Computed values

MgB2S4 (100) (I4/m), d_slab = 13.5 Å / PBEsol+D3(BJ) (remark: doubtful: it includes the strain energy of another functional's geometry) / surface formation energy 0.6 J/m^2
FeCo6Ga3 (P21/m), (010) surface, 4.0 Å film / vdW-DF-cx (remark: doubtful: it includes the strain energy of another functional's geometry) / surface formation energy 2.2 J/m^2
Cu3InSe4 (100) (I-42m), d_slab = 11.2 Å / HSE (remark: doubtful: it includes the strain energy of another functional's geometry) / surface formation energy 0.6 J/m^2
Cd5HgO6 (010) (C2/m), d_slab = 15.0 Å / r²SCAN / surface formation energy 1.5 J/m^2
Rh4CuAl5 (101) (P4/mmm), d_slab = 11.6 Å / r²SCAN / surface formation energy 2.6 J/m^2
Cu3GeO4 (Pmn21), (110) surface, 8.3 Å film / LDA (remark: doubtful: it includes the strain energy of another functional's geometry) / surface formation energy 0.8 J/m^2
Rb2HgGeSe4 (I-42m), (001) surface, 6.9 Å film / r²SCAN / surface formation energy 0.6 J/m^2
Y3C (11-20) (R-3m), d_slab = 7.1 Å / GGA-PBEsol / surface formation energy 1.2 J/m^2
KNaHg2Br6 (11-20) (R-3), d_slab = 10.7 Å / GGA-PBEsol (remark: doubtful: the cells may differ in a second way, such as a distortion that only some of them made, so their differences needn't come from the stated change) / surface formation energy 0.1 J/m^2
Mo3MnGa2C2 (P3m1), (11-20) surface, 4.5 Å film / PET-OMat-S (machine-learned potential) / surface formation energy 2.2 J/m^2
Pt3Ag7 (110) (Pmm2), d_slab = 6.9 Å / r²SCAN / surface formation energy 1.1 J/m^2
YAlN2 (100) (Pna21), d_slab = 11.9 Å / HSE / surface formation energy 1.5 J/m^2